[DFT-r2SCAN] Y6SiGe5 (space group C2): ΔHf = -0.98 eV per atom
[r2SCAN+D3(BJ)] W3VS7Te (space group P3m1), spins ferromagnetic: electronic DOS in a window of about ±0.4 eV centered on the Fermi energy = 0.117 states/eV per atom, spin polarization near EF = -49.42 %, highest spin moment of any atom = 0.894 Bohr magnetons
[mBEEF] Ag2Au5Mn (space group I4/mmm, tetragonal): magnetic moment per atom = 0.57 μB/atom
[rMS-RPBEl] BiRuTi6 (space group Pm-3, cubic), P = 6 GPa (remark: doubtful: the average over energy may be far from the value at the Fermi level itself, and can even change the other way): electronic DOS in a window of about ±0.2 eV centered on the Fermi energy = 1.286 states/eV per atom